First-principles data

HSE06 gives Ba2TeSe (P4/mmm) (remark: doubtful: it includes the strain energy of another functional's geometry) a mixing enthalpy with respect to Fm-3m BaTe and Fm-3m BaSe of 35.51 meV/atom.